DFT results

According to r²SCAN+rVV10, the (001) surface of ScAsTe3 (Pnma) has an ionization potential (IP) of 5.16 eV.

According to r2SCAN, the (0001) surface of LiNbTe2 (P63/mmc) has an ionization potential (IP) of 2.45 eV.